With r2SCAN, we obtain for AlAuNbNi (#99) an Al 3p orbital occupancy per atom of 2.5 and a centroid of the occupied Al 3p PDOS (EF = 0) of -4.66 eV.
With HSE06, we obtain for Ho2PmSe6Tl3 (#12) (remark: 4f levels left out) a calculated VBM–CBM gap of 1.7 eV.
With r2SCAN, we obtain for ScZn2Ge (P4/mmm) a nearest-neighbour Sc–Ge distance of 2.79 Å and a nearest-neighbour spacing d(Zn–Zn) of 2.79 Å.
With r2SCAN, we obtain for Ba3O6Y2 (#139) a Ba 5p orbital occupancy per atom of 5.9, an occupied Ba 5p band center relative to the valence band maximum of -11.08 eV, an Y 4d orbital occupancy per atom of 1.4, an occupied Y 4d band center relative to the valence band maximum of -1.81 eV, an O 2p orbital occupancy per atom of 5.2 and an occupied O 2p band center relative to the valence band maximum of -1.27 eV.